At the r²SCAN level, C substituting for O together with added F near the amorphous SiO2/amorphous InGaZnO4 interface (structural model 2) (6.6 Å into the amorphous InGaZnO4 from interface 1) (remark: one site in one model; the glass itself may hold the carrier; includes a wider rearrangement of the stack; an unsure charge correction; the same calculation in HSE06 missed its lab check) shows a (+5/+3) charge transition level above the VBM of amorphous InGaZnO4 of 1.45 eV.
At the r²SCAN level, an O atom (bonded to 4 In; 3.56 Å from the defect) at an O vacancy (charge +2; the missing O was bonded to 4 In; nearest metals In at 2.5 Å, In at 2.5 Å, In at 2.5 Å, In at 2.7 Å and In at 3.5 Å) in amorphous In2O3 (remark: not checked against measurements; a learned potential made the glass; without the cell's charged background, about 0.2 eV higher per unit of positive charge; with the core hole its sign may differ) shows an O 1s XPS binding energy shift (initial-state approximation) referenced to the mean of all O sites in the defect-free film of 0.31 eV and an O 1s BE shift (initial state only, same atom, defective minus pristine) of 0.25 eV.
At the r2SCAN+rVV10 level, the etch step CH3Cl(g) → CH3 (on 3 Ti) + Cl (on 3 Ti) (CH3Cl breaking its C-Cl bond) on clean Ti(0001) slab (1.19 nm² cell) (remark: r2SCAN+rVV10's magnetism here may be an artefact; the saddle may be that of another motion) shows a ΔE_ZPE for the barrier measured from the adsorbed state of -0.01 eV and a difference in zero-point vibrational energy between the transition state and the separated reactants of 0.01 eV.
At the r2SCAN with HSE06 band edges level, Co on Al's site in Al7BN8 (Cm) (an ordered alloy, on the 4b site with 4 N neighbours at a mean 1.90 Å) (remark: this method missed its lab check on levels) shows a ZPL energy for electron capture by the 0 charge state of 2.74 eV, a reorganisation energy λ for electron capture by a centre of charge 0 of 0.59 eV, an average phonon energy ⟨ħω⟩ for electron trapping at a defect of charge 0 of 92 meV, a lower bound on the electron–phonon coupling strength (Huang–Rhys S) for electron capture at defect charge 0 of 6.4, a classical activation energy for non-radiative electron capture by a centre of charge 0 of 1.95 eV and a spectral width of the emission at T = 300 K (e⁻ capture, initial q = 0) of 0.56 eV.